DFT results

compound; space group; system; functional; remark; result
In2Ga2SSe3; Cm; nanosheet, number of layers: 2; HSE06@PBE; -; calculated energy gap 1.89 eV
TiW4; C2/m; (1 0 0) surface, slab thickness = 19.2 Å; DFT-PBE; -; D(E) averaged from about 0.2 eV below to about 0.2 eV above E_F 0.737 states/eV per atom
Sc2Ge2S5; -; nanosheet; RPBE; -; EA 4.91 eV
AgCuAl2O4; P-6m2; neutral native O interstitial (O_{i}), 32-atom supercell, referenced to the pure elements; PBE+D3; doubtful: it includes the strain energy of another functional's geometry; E_f 0.48 eV
Mg2CdHg3S6; Cm; -; DFT-PBEsol; -; atomic volume 24.3 Å³/atom
Hf3Ti; Imm2; -; DFT-PBEsol; -; heat of formation 0.03 eV per atom
ScB12; Fm-3m; (0 0 1) surface, slab thickness = 11.1 Å; PW91; -; work function 5.43 eV
TiPtSi; Pnma; (0 0 1) surface, slab thickness = 7.4 Å; PW91; -; work function 3.99 eV